First-principles data

We ran LDA on a neutral missing selenium atom (VSe) (site 3 of 4) in 4H-NbSe2 (supercell size: 36 atoms, chemical potential limit: Se-rich) (remark: doubtful: it includes the strain energy of another functional's geometry) and found that its formation energy is 2.46 eV.
We ran PBE on a neutral Cd-on-Te antisite (next to 3 Ni and 3 Ti) in a sheet of CdNiTiTe4 (28-atom cell, from the pure elements) and found that its formation energy is 1.03 eV.
We ran PBE+D3(BJ) on neutral lithium in an interstitial position (Li_i) in t-Se (relative to the pure elements, supercell of 27 atoms) (remark: doubtful: it includes the strain energy of another functional's geometry) and found that its formation energy is -0.84 eV.
We ran PET-MAD-S 1.6+D3(BJ) (machine-learned potential) on neutral lithium in an interstitial position (Li_i) in ordered SnS1.5Se0.5 (Imm2, No. 44) (relative to the pure elements, supercell of 24 atoms) and found that its formation energy is -2.22 eV.
When neutral lithium in an interstitial position (Li_i) in BiScAl2O6 (bismuth scandium aluminum oxide) (R3, No. 146) (relative to the pure elements, supercell of 40 atoms) is calculated with rSCAN (remark: doubtful: it includes the strain energy of another functional's geometry), the formation energy is 2.28 eV.
We ran PET-OMAD-S (machine-learned potential) on a neutral lithium self-interstitial (Li_i) in Li2Si (lithium silicide) (R-3m, No. 166) (supercell size: 24 atoms, chemical potential limit: Si-rich) and found that its formation energy is -0.41 eV.
When a neutral missing zinc atom (VZn) in ZnSnN2 (zinc tin nitride) (R3m, No. 160) (relative to the pure elements, supercell of 28 atoms) is calculated with LAK (remark: doubtful: it includes the strain energy of another functional's geometry), the formation energy is 4.62 eV.
We ran r2SCAN+D3(BJ)-ATM on a neutral Ti-on-Sn antisite (next to 6 S) in TiSnS3Se (P3m1) (36-atom cell, from the pure elements) (remark: doubtful: it includes the strain energy of another functional's geometry) and found that its formation energy is -2.45 eV.
We ran RPBE on a neutral S vacancy (next to 1 Cu and 3 Zr) in LiCuZr4S8 (I-4m2) (28-atom cell, from the pure elements) (remark: doubtful: it includes the strain energy of another functional's geometry) and found that its formation energy is 4.03 eV.
We ran SevenNet-l3i5 (machine-learned potential) on a neutral N interstitial in ZrHf2N4 (Pm) (28-atom cell, from the pure elements) and found that its formation energy is 1.07 eV.
When a neutral antimony self-interstitial (Sb_i) in BiSb3SeTe5 (Cm, No. 8) (relative to the pure elements, supercell of 30 atoms) is calculated with PET-OMat-S+D3(BJ) (machine-learned potential), the formation energy is 1.63 eV.
When a neutral Li vacancy in LiH (R-3m) (under -2.4% of biaxial strain in the (111) plane, 54-atom cell, H-rich) is calculated with LDA (remark: doubtful: it includes the strain energy of another functional's geometry), the formation energy is 2.02 eV.
When a neutral missing oxygen atom (VO) (site 1 of 6) in ordered W0.5Mo0.5O3 (Pm, No. 6) (relative to the pure elements, supercell of 32 atoms) is calculated with r2SCAN+rVV10 (remark: doubtful: it includes the strain energy of another functional's geometry), the formation energy is 2.92 eV.
When a neutral missing arsenic atom (VAs) (site 1 of 4) in Al3As2Sb (P3m1, No. 156) (relative to the pure elements, supercell of 36 atoms) is calculated with PBE, the formation energy is 3.99 eV.
When neutral hydrogen in an interstitial position (H_i) in KCu4S3 (potassium copper sulfide) (P4/mmm, No. 123) (relative to the pure elements, supercell of 32 atoms) is calculated with WC (remark: doubtful: it includes the strain energy of another functional's geometry), the formation energy is 0.44 eV.
When a neutral silicon self-interstitial (Si_i) in Co3NiSi8 (cobalt nickel silicide) (I4/mmm, No. 139) (relative to the pure elements, supercell of 24 atoms) is calculated with MACE-MPA-0 (machine-learned potential), the formation energy is 3.18 eV.
We ran SevenNet-0 (machine-learned potential) on a neutral Ni-on-Si antisite (next to 1 Co and 3 Ni) in CoNi2Si6 (P-3m1) (36-atom cell, from the pure elements) and found that its formation energy is -0.62 eV.
We ran r2SCAN on a neutral missing tantalum atom (VTa) (site 1 of 3) in ZrTa5C6 (zirconium tantalum carbide) (P-3m1, No. 164) (relative to the pure elements, supercell of 36 atoms) (remark: doubtful) and found that its formation energy is 5.32 eV.
We ran PBEsol on a neutral missing indium atom (VIn) in In2AlP2Sb (P-3m1, No. 164) (relative to the pure elements, supercell of 24 atoms) and found that its formation energy is 0.74 eV.
When a neutral selenium-on-sulfur antisite defect (SeS) in ordered PbS0.5Se0.5 (R-3m, No. 166) (relative to the pure elements, supercell of 28 atoms) is calculated with PET-OMAD-S (machine-learned potential), the formation energy is 0.06 eV.
When neutral carbon in an interstitial position (C_i) in ordered Ta0.5Nb0.5S2 (P-6m2, No. 187) (relative to the pure elements, supercell of 24 atoms) is calculated with r2SCAN+SOC (remark: doubtful: it includes the strain energy of another functional's geometry), the formation energy is 3.24 eV.
When a neutral missing yttrium atom (VY) in YNbO4 (yttrium niobium oxide) (P2/c, No. 13) (relative to the pure elements, supercell of 24 atoms) is calculated with PBEsol, the formation energy is 14.77 eV.
We ran RPBE+D3 on a neutral missing antimony atom (VSb) (site 2 of 3) in BiSb3S2Te4 (Cm, No. 8) (relative to the pure elements, supercell of 30 atoms) (remark: doubtful: it includes the strain energy of another functional's geometry) and found that its formation energy is 1.62 eV.
We ran PET-MAD-S 1.6 (machine-learned potential) on a neutral Li interstitial in Ga3PAsSb (P3m1) (24-atom cell, from the pure elements) and found that its formation energy is -0.22 eV.